SrLaAg2Ge2 (P-3m1) | DFT-PBEsol (remark: doubtful: it relaxed to a cell whose proportions differ from the given one's by over 8%) | volume: 23.8 Å³/atom
Al4GaN5 (#71), at 6 GPa | DFT-r2SCAN | minimum optical phonon frequency ω_min at the Γ point (imaginary modes negative): 169.7 1/cm | lattice thermal conductivity (κxx + κyy + κzz)/3 at 300 K: 37.77 W/m-K | isotropic average of the lattice thermal conductivity tensor at 300 K in the absence of isotopic disorder: 38.05 W/m-K
ZnCs2F4 (#139) | DFT-r2SCAN | computed energy band gap: 5.41 eV
zirconium trisulfide (#11), -1.2% equibiaxial strain in (001) | DFT (LDA) | volume: 19.2 Å³/atom
SnGeSi (#164), +4.5% equibiaxial strain in (0001) | GFN1-xTB (tight binding) | volume: 27.6 Å³/atom
AlHgSbTe (#160) | DFT-HSE06 | computed energy band gap: 0.88 eV
GaSF (#160) | HSE06+D3 (remark: doubtful: two programs disagree under rVV10) | shortest bond length from Ga to its first coordination sphere: 1.759 Å | distance from Ga to its farthest first-shell neighbor: 1.759 Å
AgPdNi3 (#15) | r²SCAN+rVV10 | computed energy band gap: 0.00 eV
Li2NaCsSe2 (#99) | PET-MAD-S 1.6 (machine-learned potential) | minimum optical phonon frequency ω_min at the Γ point (imaginary modes negative): 62.52 1/cm | lattice thermal conductivity (κxx + κyy + κzz)/3 at 300 K: 0.854 W/m-K | κph(300 K) perpendicular to the c axis: 1.101 W/m-K | lattice thermal conductivity in the c direction at 300 K: 0.360 W/m-K | isotropic average of the lattice thermal conductivity tensor at 300 K in the absence of isotopic disorder: 0.860 W/m-K
Ti2Sr3GeO9 (#164), in the Sr3Ti2SnO9 lattice | DFT-HSE06 | computed energy band gap: 3.70 eV
MgRb2CsBr5 (#71) | r²SCAN+D3(BJ)-ATM | computed minimum vertical band gap: 4.560 eV
Ni2Pt7 (#162) | HSE12s | total magnetic moment per atom: 0.61 Bohr magnetons per atom